Calculations on Br at the coincidence interface of Cu(111) with bcc Ta(110) (most stable site, one solute atom per 0.78 nm², matched at 14:10 surface cells, rotated by 10.2°, Ta strained by 3.1% and -2.7%) with r2SCAN (remark: an idealized interface, with no sites tried inside the Ta) yield a distance between the bromine solute and its closest copper neighbor of 2.45 Å, a distance between the bromine solute and its closest tantalum neighbor of 2.51 Å, a Bader charge of solute Br of -0.66 e and a volume of the Voronoi polyhedron around the Br solute of 15.0 Å³.